DFT results

According to HSE06+D3, AuS2Cl (space group C222_1) (on the lattice of AuS2Br) has a computed Eg^dir of 1.976 eV.
According to HSE12+SOC, Ga2C (space group P63/mmc) (on the lattice of Al2C) has a computed Eg^dir of 2.470 eV.